thiospinel CuV2S4, pressure: 1.5 GPa / SCAN / net magnetization: 0.43 Bohr magnetons per atom
orthorhombic Co3NiSi8 (Cmmm, #65) / PW91 / electronic DOS in a window of about ±0.4 eV centered on the Fermi energy: 0.283 states/eV per atom
cubic calcium metaantimonate (CaSb2O6) (Fm-3m, #225) / PBE / isotropic shear modulus μ (Hill approximation): 104.0 GPa / E_Hill: 256.1 GPa / C12: 56.24 GPa / C44: 79.82 GPa / transverse sound velocity vt of the polycrystalline aggregate: 4.468 km s⁻¹ / Debye temperature (elastic): 619.8 K
orthorhombic CsCu2Br3 (Cmcm, #63), in the CsCu2Cl3 lattice / revTPSS / electron band mass: 0.34 m_0
YCl (P-3m1) / r2SCAN+D3(BJ) (remark: doubtful: the cell is unstable against strain in DFT) / C11: 10.49 GPa / C12: 79.64 GPa / C13: 10.84 GPa / C33: 37.34 GPa / C44: -4.95 GPa
monoclinic InNa7O4 (C2/m, #12) / PBE / cell volume per atom: 20.7 Å3/atom
W2CoNi (Pmmm) / PET-OMat-S (machine-learned potential) / isotropic shear modulus μ (Hill approximation): 97.12 GPa / E_Hill: 258.3 GPa / Voigt-Reuss-Hill Poisson ratio ν_VRH: 0.330 / polycrystalline longitudinal elastic wave velocity vl: 5.020 km s⁻¹ / transverse sound velocity vt of the polycrystalline aggregate: 2.529 km s⁻¹ / Debye temperature (elastic): 356.6 K
orthorhombic HfZrTi2N4 (Pmmm, #47), ε_biax = -1.2% in the (100) plane / PBEsol / electronic DOS in a window of about ±0.2 eV centered on the Fermi energy: 0.390 states/eV per atom / elastic strain energy: 5.925 meV/atom / avg. in-plane stress (+ = tension): -7.391 GPa
trigonal RhCo (P-3m1, #164) / PBEsol / net magnetization: 0.00 Bohr magnetons per atom
tetragonal WMoS6 (P4/mmm, #123) / LDA / electronic DOS in a window of about ±0.2 eV centered on the Fermi energy: 0.604 states/eV per atom
monoclinic Cd3Hg2S2Te3 (Cm, #8), ε_biax = -1.5% in the (001) plane / r2SCAN (remark: doubtful: it includes the strain energy of another functional's geometry) / elastic strain energy: 8.417 meV/atom
NbFeSb (F-43m) / r2SCAN / computed min. direct gap: 1.405 eV
monoclinic Fe3CoPd3 (Cm, #8), in the Fe3CoNi3 lattice / LDA / net magnetization: 1.20 Bohr magnetons per atom
orthorhombic Sc2InGaN4 (Cmmm, #65) / SevenNet-l3i5 (machine-learned potential) / cell volume per atom: 11.5 Å3/atom
monoclinic SnGeGaSb3S8 (Pm, #6) / LDA (remark: doubtful: it includes the strain energy of another functional's geometry) / heat of formation: -0.29 eV/atom
tetragonal RbCaInP2 (P-4m2, #115), ε_biax = -2.4% in the (001) plane / MACE-MPA-0 (machine-learned potential) / elastic strain energy: 6.085 meV/atom / avg. in-plane stress (+ = tension): -1.271 GPa
monoclinic Na3Li3Cl4I2 (P2/m, #10), +3% biaxial strain parallel to (100), zero out-of-plane strain / PET-MAD-S 1.6+D3(BJ) (machine-learned potential) / elastic strain energy: 7.339 meV/atom / avg. in-plane stress (+ = tension): 1.633 GPa
trigonal Ga2PAs (P3m1, #156), ε_biax = +4.5% in the (0001) plane / PET-MAD-S 1.6 (machine-learned potential) / cell volume per atom: 23.1 Å3/atom
rhombohedral LiBiSbCl (R3m, #160), pressure: 1 GPa / LDA (remark: doubtful) / hole effective mass (harmonic mean over directions): 0.176 m_0
cubic Ti3Cu (Pm-3n, #223) / WC / heat of formation: -0.07 eV/atom
NaCl-type indium monoselenide / PBEsol / compression modulus: 59 GPa; vs experimental value: bulk modulus = 51.2 GPa (rock-salt, high-pressure phase, extrapolated to zero pressure, powder XRD)
CsCl-type MgTl, ε_biax = +1.5% in the (001) plane / r2SCAN / electronic DOS in a window of about ±0.2 eV centered on the Fermi energy: 0.353 states/eV per atom / Fermi velocity averaged over the Fermi surface: 13.78 10⁵ m/s / avg. in-plane stress (+ = tension): 0.765 GPa
rhombohedral CdSnPAs (R3m, #160) / PBEsol / electronic DOS in a window of about ±0.2 eV centered on the Fermi energy: 0.236 states/eV per atom / Fermi velocity averaged over the Fermi surface: 3.768 10⁵ m/s
HfVN2 (Pmmm) / SevenNet-0 (machine-learned potential) / cell volume per atom: 10.5 Å3/atom